Simulation summary

We ran DFT-PBEsol on MgZn<sub>2</sub>O<sub>3</sub> (#31) and found that its formation energy from the elements is -1.85 eV/atom.
We ran DFT-r2SCAN on Zr<sub>3</sub>Si<sub>3</sub>N<sub>8</sub> (#166) and found that its formation energy from the elements is -1.13 eV/atom.
When SnGe<sub>13</sub> (#119) is calculated with DFT (LDA) (remark: doubtful: it includes the strain energy of another functional's geometry), the formation energy from the elements is 0.03 eV/atom.
We ran r2SCAN+rVV10 on Pb<sub>3</sub>CdSe<sub>2</sub>Te<sub>2</sub> (#166) and found that its formation energy from the elements is -0.55 eV/atom.
We ran DFT (LDA) on YScSe<sub>2</sub> (#123) and found that its formation energy from the elements is -1.80 eV/atom.
When Mg<sub>2</sub>LaZn<sub>4</sub> (#139) is calculated with PET-OMAD-S (machine-learned potential), the formation energy from the elements is -0.22 eV/atom.
When InGa2NAs2 (Cm) is calculated with DFT-PBEsol, the formation energy from the elements is -0.15 eV/atom.
When BSi<sub>2</sub>As (#122) is calculated with DFT-HSE06, the formation energy from the elements is -0.09 eV/atom.